Calculated properties

r2SCAN+rVV10 gives a neutral W vacancy in Ti3W (space group Cmcm) (32-atom cell) a D(E) averaged from about 0.4 eV below to about 0.4 eV above E_F of 1.248 states/eV per atom.

optB86b-vdW predicts that a manganese-for-vanadium substitution (Mn_{V}) in tetragonal spinel ZnV2O4 (sublattice concentration 1/8) has a D(E) averaged from about 0.4 eV below to about 0.4 eV above E_F of 0.590 states/eV per atom, a spin polarization around the Fermi energy of 4.77 %, a total spin magnetic moment of the cell of 2.359 μB and a largest on-site spin moment of 3.647 μB.

GGA-PBEsol gives a (100)-oriented surface of Cs3ReO4 (space group I-42m) (13.4 Å thick film) an E_surf of 0.25 J/m2.

DD-r2SCANH predicts that Ag2SiS3 (space group Cmc21) has a photon energy at which the absorption coefficient reaches 10 μm⁻¹ of 3.673 eV, a R at 589 nm of 18.27 %, an index of refraction at 589 nm of 2.493, a 589 nm extinction coefficient of 0.000, an index of refraction at 193 nm of 2.581 and a 193 nm extinction coefficient of 1.345.

HSEsol gives a (11-20)-oriented surface of ordered In0.6Ga0.4P0.2Sb0.8 (space group R3m) (4.4 Å thick film) a theoretical bandgap energy of 1.75 eV.

GGA-PBEsol predicts that MoW2O8 (space group Amm2) has a D(E) averaged from about 0.4 eV below to about 0.4 eV above E_F of 0.303 states/eV per atom.

PET-OMat-S (machine-learned potential) gives an yttrium-for-antimony substitution (Y_{Sb}) (6-fold site) in Sb4Te3 (space group R-3m) (sublattice concentration 1/16) a ΔE_sub of -3.03 eV.

GGA-PBEsol predicts that a neutral missing manganese atom (V_{Mn}) in TiMnFePt (space group F-43m) (cell size N_atoms = 32) has a D(E) averaged from about 0.4 eV below to about 0.4 eV above E_F of 0.737 states/eV per atom, a spin polarization around the Fermi energy of 22.68 %, a total spin magnetic moment of the cell of 33.7 μB and a largest on-site spin moment of 3.259 μB.